Computed values

Crystal; Space group; observed; Functional; Result
orthorhombic Ga₄GeBiAs₂; Pmm2; -; r2SCAN; B_0 59 GPa
ZnO; Pmmn; ZnO (wurtzite, P63mc): band gap = 3.35 eV (300 K, direct); HSE06; calculated energy gap 2.56 eV